tungsten segregated at the Mo(110)∥Si-terminated 3C-SiC(111) coincidence interface, one solute atom per 0.84 nm², matched at 6:5 surface cells, rotated by 19.5°, SiC strained by 2.3% and 0.2% | r²SCAN (remark: this method missed its lab check; an idealized interface, with no sites tried inside the SiC; includes a transfer of charge that parted faces wouldn't have) | ΔW_sep per solute atom (Rice-Wang), solute on the SiC fracture surface, negative for embrittlement 2.30 eV | ΔW_sep (solute on the SiC fracture surface) 0.44 J/m²
initially bare Ni(100), after adsorbing 1.0 N per nm², 0.96 nm² cell | r2SCAN+rVV10 (remark: its electronic state is in doubt) | avg. Bader partial charge, added N on 5 Ni -1.06 e | average N–Ni bond length of added N bonded to 5 Ni 1.908 Å
isolated slab of 5 cation layers cleaved from bulk brookite TiO2 parallel to (010), indexed on a 9.2 × 5.4 × 5.1 Å cell, bare | PBEsol on r2SCAN+rVV10 geometries (remark: not checked against measurements; these methods wrongly put other TiO2 phases below rutile) | energy with the rutile-structured bulk (P42/mnm) taken as zero 235.7 meV per cation | bulk transformation energy from rutile (P42/mnm) to the polymorph from which the slab was cut -41.9 meV per cation
AlMe2Cl adsorbed on a free monolayer of MoS2, with one top S in 16 missing, coverage 0.72 per nm², intact | rev-vdW-DF2//r2SCAN+rVV10 (remark: not checked against measurements; counts from the monomer, though the vapour can be largely dimers) | binding energy to the surface (negative if bound) -0.65 eV
amorphous oxide with a metal composition of In:Ga:Zn = 5:1:3, Ga atom (neighbours O at 1.93, 1.93, 1.99 and 2.03 Å; H at 1.66 Å; nearest metal Zn at 3.12 Å; 1.66 Å from the defect) at an O vacancy holding two H (charge 0; as two H on metals; the missing O was bonded to 3 In and 1 Ga; nearest metals Ga at 1.9 Å, In at 2.3 Å, In at 2.3 Å, In at 2.4 Å and In at 3.5 Å) | HSE06 ΔSCF on r2SCAN geometries (remark: not checked against measurements; a learned potential made the glass) | Ga 2p binding energy relative to the average for gallium in the defect-free film 0.14 eV
InGaZnO4 in the amorphous phase, O atom (neighbours Ga at 1.82 Å (which has 4 O), Ga at 1.84 Å (4 O), Ga at 2.01 Å (5 O); 2.35 Å from the defect) at interstitial H (charge -1; as H on metal; nearest metals In at 1.7 Å, Ga at 1.9 Å, Ga at 2.9 Å, In at 3.4 Å and In at 3.5 Å) | r²SCAN (remark: not checked against measurements; a learned potential made the glass; usually not the lowest form at this charge; without the cell's charged background, about 0.2 eV higher per unit of positive charge; with the core hole its sign may differ) | O 1s binding energy shift without final-state effects, relative to the O average in the defect-free film -0.36 eV | change in the atom's initial-state O 1s binding energy on introducing the defect -0.80 eV
gas-phase reaction Ir(iPr-amd)(chd) + H2 → IrH(chd) + HiPr-amd, chd: 1,3-cyclohexadiene, iPr-amd: N,N'-diisopropylacetamidinato | transition-state theory on ωB97M(2)//PBE0-D3(BJ) (remark: not checked against measurements; the saddle lies below the separated products; oxidative addition wasn't searched) | log10 of the reaction frequency per molecule (s⁻¹) in 100 Pa of co-reactant at 200 °C -8.1 | log10 of the reaction frequency per molecule (s⁻¹) in 100 Pa of co-reactant at 300 °C -4.8 | log10 of the reaction frequency per molecule (s⁻¹) in 100 Pa of co-reactant at 400 °C -2.4
AsGa, interstitial H atom, charge +1, C3v symmetry, local vibrational mode: the highest of 2, mainly a stretch of As-H | HSE06 at r2SCAN's lattice (remark: rough, as the stretch pulls hard on its neighbours) | harmonic frequency calculated in the 64-atom host supercell with one k-point 2153 cm-1
bare Ru(0001), Cl atom (bonded to Zr, and to Ru of the surface; one of 2 alike) of intact adsorbed ZrCl4, coverage 0.99 per nm² | r2SCAN ΔSCF on r2SCAN+rVV10 geometries (remark: its lab check passed, but had no case like this) | Cl 2p3/2 binding energy (referenced to the Fermi level, calibrated to one measured line) 198.62 eV
CuNiSb2 [P-3m1], averaged over orientations, single crystal with fully diffuse surfaces | r2SCAN + a Boltzmann size-effect model (remark: not checked against measurements; its bulk resistivity comes from a calculation that missed its lab check) | resistivity at 295 K for a film thickness of 5 nm 21.4 μΩ-cm | resistivity at 295 K for a film thickness of 10 nm 15.8 μΩ-cm | resistivity at 295 K for a film thickness of 20 nm 12.7 μΩ-cm | resistivity at 295 K for a film thickness of 50 nm 10.8 μΩ-cm
zinc blende GaN co-doped with 8.33% Zn and 4.17% Ta on the cation sites, stress-free, one quasi-random Ga42Zn4Ta2N48 cell | HSE06 on r2SCAN+rVV10 geometries (remark: not checked against measurements) | E_VBM − E_VBM(wurtzite), aligned at the anions 0.53 eV | E_CBM − E_CBM(wurtzite), aligned at the anions -0.25 eV
La2MgCu2 [P4/mbm], r2SCAN structure | PBEsol + Boltzmann transport with a constant mean free path (remark: not checked against measurements) | transverse orbital magnetoresistance Δρ/ρ at Bλ = 100 T nm (averaged over three axes) 2.9 % | transverse orbital magnetoresistance Δρ/ρ at Bλ = 1000 T nm (averaged over three axes) 72 % | three-axis-averaged longitudinal orbital magnetoresistance at Bλ = 100 T·nm 1.5 % | three-axis-averaged longitudinal orbital magnetoresistance at Bλ = 1000 T·nm 28 %